Computed values

- rhombohedral Bi2Se3 in R-3m, interstitial As: hybrid DFT (HSE06) (remark: a lower state may be missing; a further charge may be stable; a charge may not be stable; this method missed its lab check) lower end of the stable charge-state range -1 e